{"formula": "La2In3Al", "sg": "Fmmm", "case": "Zr substituting for La (14-fold site), 1 in 12", "xc": "PBEsol", "electronic DOS in a window of about ±0.4 eV centered on the Fermi energy [states/eV per atom]": 0.544}
{"formula": "ordered In0.5Ga1.5NSb", "sg": "C2", "case": "substitutional zinc impurity at the indium site (Zn_In), 1 in 4", "xc": "LDA", "electronic DOS in a window of about ±0.4 eV centered on the Fermi energy [states/eV per atom]": 0.225}
{"formula": "NbWS3Te", "sg": "Pmm2", "case": "Ga substituting for W (10-fold site), 1 in 4", "xc": "LDA", "electronic DOS in a window of about ±0.4 eV centered on the Fermi energy [states/eV per atom]": 0.315}
{"formula": "SnSb3Te6", "case": "substitutional selenium impurity at the tellurium site (Se_Te) (site 3 of 6) in a sheet, 1 in 12", "xc": "vdW-DF-cx", "electronic DOS in a window of about ±0.4 eV centered on the Fermi energy [states/eV per atom]": 0.374}
{"formula": "La2AuGe", "sg": "P21/m", "case": "neutral gold antisite on the germanium site (Au_Ge), 32-atom cell", "xc": "HSE06", "electronic DOS in a window of about ±0.4 eV centered on the Fermi energy [states/eV per atom]": 0.761}
{"formula": "W2TiSi2C5", "sg": "R3m", "case": "Ge substituting for C (site 3 of 5), 1 in 20", "xc": "PBEsol", "electronic DOS in a window of about ±0.4 eV centered on the Fermi energy [states/eV per atom]": 0.398}
{"formula": "CaYAuSn", "sg": "F-43m", "xc": "SCAN+rVV10", "electronic DOS in a window of about ±0.4 eV centered on the Fermi energy [states/eV per atom]": 0.354}
{"formula": "Ba2CaRuO6", "sg": "I4/m", "xc": "HSE06", "remark": "not the ground state", "electronic DOS in a window of about ±0.4 eV centered on the Fermi energy [states/eV per atom]": 0.064, "DOS spin polarization near E_F [%]": 84.46, "max. atomic spin moment m_s [Bohr magnetons]": 1.162}